gas-phase reaction GaCl2(NHiPr) → GaCl2 + NHiPr; PBE0-D3(BJ) (remark: not checked against measurements); bond dissociation enthalpy at 298 K 324.5 kJ/mol; reaction entropy at 298 K and 1 bar 190 J/(mol K)
gas-phase reaction Mo(NEtMe)4 → Mo(NEtMe)3 + NEtMe; r2SCAN-D4//PBE0-D3(BJ) (remark: not checked against measurements); bond dissociation enthalpy at 298 K 254.6 kJ/mol
the gas-phase reaction TaEtF4 → TaEtF3 + F; CCSD(T)//PBE0-D3(BJ); bond dissociation enthalpy at 298 K 598.6 kJ/mol
gas-phase reaction Zn(SMe)2 → Zn(SMe) + SMe; ωB97M-V//PBE0-D3(BJ) (remark: not checked against measurements); bond dissociation enthalpy at 298 K 317.6 kJ/mol; Gibbs energy of reaction at 298 K and 1 bar 269 kJ/mol; Gibbs energy of reaction at 500 K and 1 bar 233 kJ/mol; Gibbs energy of reaction at 700 K and 1 bar 198 kJ/mol
gas-phase reaction TaEt2 → TaEt + Et; ωB97M-V//PBE0-D3(BJ) in PySCF; bond dissociation enthalpy at 298 K 290.0 kJ/mol
gas-phase reaction ZrCl3(NHtBu) → ZrCl3 + NHtBu; r2SCAN-D4//PBE0-D3(BJ) (remark: not checked against measurements); bond dissociation enthalpy at 298 K 388.6 kJ/mol
gas-phase reaction GeHMe3 → GeMe3 + H; r2SCAN-D4//PBE0-D3(BJ); bond dissociation enthalpy at 298 K 346.6 kJ/mol
gas-phase reaction InH2(SiMe3) → InH2 + SiMe3; r2SCAN-D4//PBE0-D3(BJ) (remark: not checked against measurements); bond dissociation enthalpy at 298 K 238.0 kJ/mol
gas-phase reaction HfCl3(OtBu) → HfCl3 + OtBu; ωB97M(2)//PBE0-D3(BJ) (remark: not checked against measurements); bond dissociation enthalpy at 298 K 534.0 kJ/mol
the gas-phase reaction TiCl4(NH2Me) → TiCl4 + MeNH2; ωB97M(2)//PBE0-D3(BJ) (remark: not checked against measurements); bond dissociation enthalpy at 298 K 80.1 kJ/mol
gas-phase reaction AlMeCl2(thf) → AlMeCl2 + THF, thf: tetrahydrofuran; r2SCAN-D4//PBE0-D3(BJ) (remark: this method missed its lab check); bond dissociation enthalpy at 298 K 132.0 kJ/mol
gas-phase reaction Zr(NMe2)4(SMe2) → Zr(NMe2)4 + Me2S; r2SCAN-D4//PBE0-D3(BJ) (remark: not checked against measurements); bond dissociation enthalpy at 298 K 36.1 kJ/mol
gas-phase reaction SnCl(NMe2)3 → SnCl(NMe2)2 + NMe2; CCSD(T)//PBE0-D3(BJ) (remark: not checked against measurements; the program warned about an electronic state); bond dissociation enthalpy at 298 K 274.2 kJ/mol
gas-phase reaction Ba(acac)2 → Ba(acac) + acac, acac: acetylacetonato; ωB97M(2)//PBE0-D3(BJ) (remark: not checked against measurements); bond dissociation enthalpy at 298 K 469.7 kJ/mol
the gas-phase reaction SbH2Cl → SbH2 + Cl; PBE0-D3(BJ); bond dissociation enthalpy at 298 K 317.3 kJ/mol; reaction entropy at 298 K and 1 bar 121 J/(mol K)
gas-phase reaction InMe2Ph → InMe2 + Ph; PBE0-D3(BJ) (remark: not checked against measurements); bond dissociation enthalpy at 298 K 298.0 kJ/mol; reaction entropy at 298 K and 1 bar 177 J/(mol K)